Computed values

PdNiNb (Pmmn, #59); DFT-r2SCAN; colour parameter L*: 79; CIE 1976 a* coordinate: 1; b*: 0.00; CIELAB chroma C*: 1
PbAl2Si2O8 (C2/c); r²SCAN shifted to the HSE06 gap + spin-orbit coupling; threshold energy for direct absorption of 1 per micrometer: 5.47 eV; calculated absorption threshold measured from the band-gap energy: 0.06 eV; threshold energy for direct absorption of 10 per micrometer: 5.64 eV; direct optical absorption coefficient α at λ = 589 nm: 0.00 per μm; ideal solar cell efficiency for a 0.5 μm thick absorber with direct absorption only: 0.0 %
NiCoFeCr (Pm, #6); DFT-r2SCAN; PDOS(EF) of chromium 3d orbitals per eV per atom of Cr: 0.61; PDOS(EF) of iron 3d orbitals per eV per atom of Fe: 0.66; PDOS(EF) of cobalt 3d orbitals per eV per atom of Co: 0.66; PDOS(EF) of nickel 3d orbitals per eV per atom of Ni: 0.52
InSc2Ge (P2_1/m, #11); DFT-r2SCAN; Drude plasma frequency: 3.29 eV; rms band velocity at the Fermi level: 3.63 ×10⁵ m/s; λ × ρ0: 17.3 ×10⁻¹⁶ Ω m²; minimum plasma energy ħω_p: 2.23 eV; largest principal value of ωp: 4.48 eV; figure of merit ρλ along the optimal transport axis: 9.54 ×10⁻¹⁶ Ω m²
PtCa3Ba (I4mm, #107); r²SCAN+rVV10; real part ε1 of the complex permittivity for 633 nm light: -6.9; imaginary part of the dielectric constant at a wavelength of 633 nm: 7.7
La6Co2Zn (Immm); DFT-r2SCAN; average volume per atom: 28.2 A^3/atom
Y3Mg2Ru (Cmmm); DFT-r2SCAN; Y–Ru nearest-neighbor distance: 2.96 Å; Y–Mg nearest-neighbor distance: 3.06 Å
Ir2RhFe3 (Cmmm, #65); DFT-r2SCAN; elastic constant C11: 413 GPa; elastic constant C12: 98.4 GPa; elastic constant C13: 219 GPa; elastic constant C22: 410 GPa; elastic constant C23: 219 GPa; elastic constant C33: 296 GPa